Os (P6$_{3}$/mmc, #194), dissolved Be
functional: RPBE on r²SCAN geometries
remark: the same calculation in r2SCAN missed its lab check on differences between solutes
equilibrium E$_{a}$ for diffusion via vacancies, from the ground-state site: 5.09 eV